Q: What does RPBE//rev-vdW-DF2 give for the reaction Ru(chd)(CO)3(g) + 3/2 O2(g) → Ru(s) + C6H6(g) + 3 CO2(g) + H2(g) (chd: 1,3-cyclohexadiene) (remark: this method missed its lab check, putting depositions too far uphill)?
A: The ΔEel for the reaction is -7.02 eV, the reaction free energy ΔG(T = 200 °C, pi = 1 bar for each gas) is -8.52 eV, the reaction free energy ΔG(T = 300 °C, pi = 1 bar for each gas) is -8.80 eV and the reaction free energy ΔG(T = 400 °C, pi = 1 bar for each gas) is -9.07 eV.

Q: What does optB88-vdW//rev-vdW-DF2 give for the reaction MoO2Cl2(g) + 3/8 (CH3)2NNH2(g) → Mo(s) + 3/4 CO2(g) + 3/8 N2(g) + 2 HCl(g) + 1/2 H2O(g) (remark: this method missed its lab check, putting depositions too far uphill)?
A: The ΔEel for the reaction is 1.56 eV, the reaction free energy ΔG(T = 200 °C, pi = 1 bar for each gas) is -0.04 eV, the reaction free energy ΔG(T = 300 °C, pi = 1 bar for each gas) is -0.33 eV and the reaction free energy ΔG(T = 400 °C, pi = 1 bar for each gas) is -0.62 eV.

Q: What does RPBE//rev-vdW-DF2 give for the reaction Rh(C2H4)2Cp(g) + 5/2 CH3OH(g) → Rh(s) + 2 C2H4(g) + 5/2 HCHO(g) + 5/2 C2H2(g) + 5/2 H2(g) (remark: this method missed its lab check, putting depositions too far uphill)?
A: The ΔEel for the reaction is 7.54 eV, the reaction free energy ΔG(T = 200 °C, pi = 1 bar for each gas) is 2.35 eV, the reaction free energy ΔG(T = 300 °C, pi = 1 bar for each gas) is 1.47 eV and the reaction free energy ΔG(T = 400 °C, pi = 1 bar for each gas) is 0.59 eV.

Q: What does rev-vdW-DF2 give for the reaction Ir(Me-amd)(CO)2(g) → Ir(s) + 1/2 CH3CHNCH3(g) + 1/2 CH3NCCH2(g) + CH2NH(g) + 2 CO(g) (Me-amd: N,N'-dimethylacetamidinate) (remark: this method missed its lab check, putting depositions too far uphill)?
A: The ΔEel for the reaction is 3.10 eV, the reaction free energy ΔG(T = 200 °C, pi = 1 bar for each gas) is 0.73 eV, the reaction free energy ΔG(T = 300 °C, pi = 1 bar for each gas) is 0.29 eV and the reaction free energy ΔG(T = 400 °C, pi = 1 bar for each gas) is -0.14 eV.

Task: estimate the rev-vdW-DF2 result for the reaction W(C₆H₆)₂(g) + 2 SiH₃CH₃(g) → WSi₂(s) + 7 C₂H₂(g) + 5 H₂(g) (remark: this method missed its lab check, putting depositions too far uphill).
Answer: ΔEel for the reaction 14.44 eV, reaction free energy ΔG(T = 200 °C, pi = 1 bar for each gas) 7.07 eV, reaction free energy ΔG(T = 300 °C, pi = 1 bar for each gas) 5.75 eV and reaction free energy ΔG(T = 400 °C, pi = 1 bar for each gas) 4.41 eV

Q: What does optB88-vdW//rev-vdW-DF2 give for the net deposition reaction MoF₅ (g) + 13⁄2 SiH₃Cl (g) -> MoSi₂ (s) + 5⁄4 SiF₄ (g) + 13⁄4 SiCl₂ (g) + 39⁄4 H₂ (g) (remark: this method missed its lab check, putting depositions too far uphill)?
A: The ΔEel for the reaction is -2.75 eV, the reaction free energy ΔG(T = 200 °C, pi = 1 bar for each gas) is -6.54 eV, the reaction free energy ΔG(T = 300 °C, pi = 1 bar for each gas) is -7.23 eV and the reaction free energy ΔG(T = 400 °C, pi = 1 bar for each gas) is -7.94 eV.

Q: What does optB88-vdW//rev-vdW-DF2 give for the reaction 2 NiCp(NO)(g) + 2 SiHCl3(g) + H2(g) → Ni2Si(s) + SiCl4(g) + 2 CpH(g) + 2 NO(g) + 2 HCl(g) (remark: this method missed its lab check, putting depositions too far uphill)?
A: The ΔEel for the reaction is 2.04 eV, the reaction free energy ΔG(T = 200 °C, pi = 1 bar for each gas) is 0.59 eV, the reaction free energy ΔG(T = 300 °C, pi = 1 bar for each gas) is 0.29 eV and the reaction free energy ΔG(T = 400 °C, pi = 1 bar for each gas) is 0.00 eV.

Task: estimate the r2SCAN+rVV10//rev-vdW-DF2 result for the net ALD reaction TiBr₄(g) + 7/6 Al(CH₃)₃(g) → TiAl(s) + 7/2 CH₃Br(g) + 1/6 AlBr₃(g) (remark: this method missed its lab check, putting depositions too far uphill).
Answer: ΔEel for the reaction 4.15 eV, reaction free energy ΔG(T = 200 °C, pi = 1 bar for each gas) 3.59 eV, reaction free energy ΔG(T = 300 °C, pi = 1 bar for each gas) 3.46 eV and reaction free energy ΔG(T = 400 °C, pi = 1 bar for each gas) 3.34 eV

Q: What does optB88-vdW//rev-vdW-DF2 give for the reaction NiCp(NO)(g) + 2 SiH4(g) → NiSi2(s) + CpH(g) + H2(g) + NH3(g) + H2O(g) (remark: this method missed its lab check, putting depositions too far uphill)?
A: The ΔEel for the reaction is -4.27 eV, the reaction free energy ΔG(T = 200 °C, pi = 1 bar for each gas) is -4.43 eV, the reaction free energy ΔG(T = 300 °C, pi = 1 bar for each gas) is -4.54 eV and the reaction free energy ΔG(T = 400 °C, pi = 1 bar for each gas) is -4.66 eV.

Task: estimate the r2SCAN+rVV10//rev-vdW-DF2 result for the reaction 5 Al(C2H5)3(g) + TaBr5(g) → Ta(s) + 5 Al(C2H5)2Br(g) + 5/2 C2H4(g) + 5/2 C2H6(g) (remark: this method missed its lab check, putting depositions too far uphill).
Answer: ΔEel for the reaction -1.71 eV, reaction free energy ΔG(T = 200 °C, pi = 1 bar for each gas) -4.34 eV, reaction free energy ΔG(T = 300 °C, pi = 1 bar for each gas) -4.87 eV and reaction free energy ΔG(T = 400 °C, pi = 1 bar for each gas) -5.38 eV

Task: estimate the RPBE//rev-vdW-DF2 result for the reaction 5/3 WSi2(s) + W(CH3)6(g) → 10/3 SiC(s) + 8/3 WC(s) + 9 H2(g) (remark: this method missed its lab check, putting depositions too far uphill).
Answer: ΔEel for the reaction -0.40 eV, reaction free energy ΔG(T = 200 °C, pi = 1 bar for each gas) -6.06 eV, reaction free energy ΔG(T = 300 °C, pi = 1 bar for each gas) -6.89 eV and reaction free energy ΔG(T = 400 °C, pi = 1 bar for each gas) -7.73 eV

Q: What does RPBE//rev-vdW-DF2 give for the reaction 2 Al(CH3)3(g) + 1/2 [CoCl2]2(g) + H2(g) → Co(s) + 2 Al(CH3)2Cl(g) + 2 CH4(g) (remark: this method missed its lab check, putting depositions too far uphill)?
A: The ΔEel for the reaction is -4.11 eV, the reaction free energy ΔG(T = 200 °C, pi = 1 bar for each gas) is -3.99 eV, the reaction free energy ΔG(T = 300 °C, pi = 1 bar for each gas) is -4.00 eV and the reaction free energy ΔG(T = 400 °C, pi = 1 bar for each gas) is -4.00 eV.